PET-MAD-S 1.6 (machine-learned potential) run on CsYTe2 in P63/mmc finished: elastic stiffness c44 = 19.23 GPa, Poisson's ratio (Voigt–Reuss–Hill average) = 0.243, longitudinal wave velocity of the polycrystalline aggregate = 3.226 km s⁻¹, S-wave velocity of the polycrystalline material = 1.879 km s⁻¹, elastic Debye temperature θD = 182.2 K
DFT-PBEsol run on ZnHg3S3Se in R3m finished: elastic stiffness c44 = 15.45 GPa, Poisson's ratio (Voigt–Reuss–Hill average) = 0.370, longitudinal wave velocity of the polycrystalline aggregate = 3.412 km s⁻¹, S-wave velocity of the polycrystalline material = 1.552 km s⁻¹, elastic Debye temperature θD = 178.9 K
PET-MAD-S 1.6 (machine-learned potential) run on Zn2GeSiN4 in I-4 finished: elastic stiffness c44 = 163.4 GPa, Poisson's ratio (Voigt–Reuss–Hill average) = 0.257, longitudinal wave velocity of the polycrystalline aggregate = 7.826 km s⁻¹, S-wave velocity of the polycrystalline material = 4.474 km s⁻¹, elastic Debye temperature θD = 670.5 K
PET-MAD-S 1.6 (machine-learned potential) run on intermetallic Ti3TaZn2 in P-3m1 finished: elastic stiffness c44 = 43.27 GPa, Poisson's ratio (Voigt–Reuss–Hill average) = 0.328, longitudinal wave velocity of the polycrystalline aggregate = 4.767 km s⁻¹, S-wave velocity of the polycrystalline material = 2.412 km s⁻¹, elastic Debye temperature θD = 319.9 K
DFT-PBEsol run on AuGaTe2 in I-42d finished: elastic stiffness c44 = 27.71 GPa, Poisson's ratio (Voigt–Reuss–Hill average) = 0.334, longitudinal wave velocity of the polycrystalline aggregate = 3.350 km s⁻¹, S-wave velocity of the polycrystalline material = 1.673 km s⁻¹, elastic Debye temperature θD = 180.9 K
PET-MAD-S 1.6 (machine-learned potential) run on intermetallic Pt5InGa in P4/mmm finished: elastic stiffness c44 = 73.93 GPa, Poisson's ratio (Voigt–Reuss–Hill average) = 0.344, longitudinal wave velocity of the polycrystalline aggregate = 3.931 km s⁻¹, S-wave velocity of the polycrystalline material = 1.917 km s⁻¹, elastic Debye temperature θD = 252.4 K
PET-OMAD-S (machine-learned potential) run on Cd5MgS4Se2 in P-3m1 finished: elastic stiffness c44 = 38.31 GPa, Poisson's ratio (Voigt–Reuss–Hill average) = 0.295, longitudinal wave velocity of the polycrystalline aggregate = 4.486 km s⁻¹, S-wave velocity of the polycrystalline material = 2.419 km s⁻¹, elastic Debye temperature θD = 295.1 K
PET-OMAD-S (machine-learned potential) run on Y4C2SSe in P-6m2 finished: elastic stiffness c44 = 75.44 GPa, Poisson's ratio (Voigt–Reuss–Hill average) = 0.219, longitudinal wave velocity of the polycrystalline aggregate = 6.122 km s⁻¹, S-wave velocity of the polycrystalline material = 3.672 km s⁻¹, elastic Debye temperature θD = 452.5 K
rev-vdW-DF2 run on NbW2Mo in Fm-3m finished: elastic stiffness c44 = 104.0 GPa, Poisson's ratio (Voigt–Reuss–Hill average) = 0.310, longitudinal wave velocity of the polycrystalline aggregate = 5.509 km s⁻¹, S-wave velocity of the polycrystalline material = 2.893 km s⁻¹, elastic Debye temperature θD = 380.7 K
MACE-MPA-0 (machine-learned potential) run on intermetallic CaScCu2Sn2 in P-3m1 finished: elastic stiffness c44 = 29.63 GPa, Poisson's ratio (Voigt–Reuss–Hill average) = 0.249, longitudinal wave velocity of the polycrystalline aggregate = 4.230 km s⁻¹, S-wave velocity of the polycrystalline material = 2.445 km s⁻¹, elastic Debye temperature θD = 289.5 K
DFT-PBEsol run on intermetallic YPt2In in Fm-3m finished: elastic stiffness c44 = 39.80 GPa, Poisson's ratio (Voigt–Reuss–Hill average) = 0.416, longitudinal wave velocity of the polycrystalline aggregate = 3.636 km s⁻¹, S-wave velocity of the polycrystalline material = 1.377 km s⁻¹, elastic Debye temperature θD = 174.8 K
PET-OMAD-S (machine-learned potential) run on Os in P63/mmc finished: elastic stiffness c44 = 212.4 GPa, highest phonon frequency at q = 0 for the cell used in the calculation = 224.9 cm^-1, Poisson's ratio (Voigt–Reuss–Hill average) = 0.243, longitudinal wave velocity of the polycrystalline aggregate = 5.552 km s⁻¹, S-wave velocity of the polycrystalline material = 3.235 km s⁻¹, elastic Debye temperature θD = 444.6 K; vs observed: C44 270 GPa (single crystal), Poisson's ratio 0.25 (hcp, 298 K, annealed), longitudinal speed of sound 5750 m/s (polycrystal, 293 K), transverse speed of sound 3.34 km/s (hcp), Debye temperature 500 K (hexagonal)
SevenNet-l3i5 (machine-learned potential) run on scandium platinum sulfide (ScPt5S) in P4/mmm finished: elastic stiffness c44 = 37.10 GPa, Poisson's ratio (Voigt–Reuss–Hill average) = 0.380, longitudinal wave velocity of the polycrystalline aggregate = 4.176 km s⁻¹, S-wave velocity of the polycrystalline material = 1.837 km s⁻¹, elastic Debye temperature θD = 245.1 K
MACE-MPA-0 (machine-learned potential) run on In2Te5 in I4/m finished: elastic stiffness c44 = 10.98 GPa, highest phonon frequency at q = 0 for the cell used in the calculation = 173.5 cm^-1, Poisson's ratio (Voigt–Reuss–Hill average) = 0.158, longitudinal wave velocity of the polycrystalline aggregate = 2.235 km s⁻¹, S-wave velocity of the polycrystalline material = 1.425 km s⁻¹, elastic Debye temperature θD = 140.2 K
PET-MAD-S 1.6 (machine-learned potential) run on Li5BrI4 in I4/mmm finished: elastic stiffness c44 = 16.07 GPa, Poisson's ratio (Voigt–Reuss–Hill average) = 0.230, longitudinal wave velocity of the polycrystalline aggregate = 3.151 km s⁻¹, S-wave velocity of the polycrystalline material = 1.865 km s⁻¹, elastic Debye temperature θD = 208.2 K
PET-MAD-S 1.6 (machine-learned potential) run on intermetallic AlMo4 in I4/m finished: elastic stiffness c44 = 97.09 GPa, Poisson's ratio (Voigt–Reuss–Hill average) = 0.275, longitudinal wave velocity of the polycrystalline aggregate = 6.080 km s⁻¹, S-wave velocity of the polycrystalline material = 3.388 km s⁻¹, elastic Debye temperature θD = 450.6 K